SrGaGeH (P3m1, trigonal) (+2% biaxial strain in the (10-10) plane, other dimensions held) was studied in DFT (PBE) (remark: without LO-TO splitting), where its highest-frequency Γ mode without LO–TO splitting equals 1064 cm⁻¹.
Within MACE-MPA-0 (machine-learned potential), cubic spinel ZnIn2O4 (remark: without LO-TO splitting) is found to have a highest-frequency Γ mode without LO–TO splitting of 557 cm⁻¹.
Within DFT (PBE), SnBeSe2 (R-3m, rhombohedral) (remark: doubtful; without LO-TO splitting) is found to have a highest-frequency Γ mode without LO–TO splitting of 398 cm⁻¹.
V2NbCN2 (Pm, monoclinic) was studied in PET-MAD-S 1.6 (machine-learned potential) (remark: without LO-TO splitting), where its highest-frequency Γ mode without LO–TO splitting equals 712 cm⁻¹.
B20 RuGe (P213) (+1.5% biaxial strain in the (001) plane, other dimensions held) was studied in DFT (PBEsol) (remark: without LO-TO splitting), where its highest-frequency Γ mode without LO–TO splitting equals 291 cm⁻¹.
HfZr2SiO8 (Pm, monoclinic) was studied in MACE-MPA-0 (machine-learned potential) (remark: without LO-TO splitting), where its highest-frequency Γ mode without LO–TO splitting equals 838 cm⁻¹.
Within r2SCAN+rVV10, AlOCl (Pmmn) (+2% uniaxial strain along [100], other dimensions held) (remark: without LO-TO splitting) is found to have a highest-frequency Γ mode without LO–TO splitting of 815 cm⁻¹.
Within PET-OMat-S (machine-learned potential), α-LiAlO2 (-0.5% biaxial strain in the (0001) plane) (remark: without LO-TO splitting) is found to have a highest-frequency Γ mode without LO–TO splitting of 704 cm⁻¹.
ordered Sn1.5Ge0.5C (P3m1, trigonal) was studied in MACE-MPA-0 (machine-learned potential) (remark: without LO-TO splitting), where its highest-frequency Γ mode without LO–TO splitting equals 511 cm⁻¹.
B3AsSb2 (I-4m2) was studied in DFT (PBEsol) (remark: without LO-TO splitting), where its highest-frequency Γ mode without LO–TO splitting equals 658 cm⁻¹.
A sheet of Ga2SeTe2 (on the lattice of Sb2SeTe2) was studied in PET-MAD-S 1.6 (machine-learned potential) (remark: without LO-TO splitting), where its highest-frequency Γ mode without LO–TO splitting equals 177 cm⁻¹.
Within PBEsol+D3(BJ), CdIn2Se2Te2 (C2, monoclinic) (remark: without LO-TO splitting) is found to have a highest-frequency Γ mode without LO–TO splitting of 209 cm⁻¹.